{"formula": "AgWO4", "sg": "P-1, #2", "case": "bands: r2scan, kelvin: 600", "xc": "r2SCAN+DMFT on the frontier bands at 600 K, paramagnetic", "persistent local magnetic moment along one axis in the paramagnetic state (frontier-band DMFT) [μB]": 1}